DFT results

1. surface dissociation step CHCCHCCH* + * → CHCCHCC* + H* on Al/Co-terminated CoAl(110): harmonic transition-state theory on r2SCAN+rVV10//rev-vdW-DF2 (remark: the same calculation in rev-vdW-DF2 missed its lab check on barriers; the slab's lower magnetic state isn't used) lg(k_fwd/s⁻¹) at 200 °C 5.3, lg(k_fwd/s⁻¹) at 300 °C 6.7, lg(k_fwd/s⁻¹) at 400 °C 7.7, log10 of the reverse reaction rate per site in s⁻¹ at unit coverages and 300 °C 4.8
2. wurtzite Al0.75Sc0.25N doped with Be on 18.8% of cation sites and charge-compensated by vacancies on 6.25% of the N sites, unstressed, disorder represented by a single Al27Sc12Be9N45 quasirandom cell: r2SCAN+rVV10 theoretical density 3.132 g/cm3, effective polar phonon frequency perpendicular to the c axis 605 cm⁻¹, effective polar phonon frequency along c 456 cm⁻¹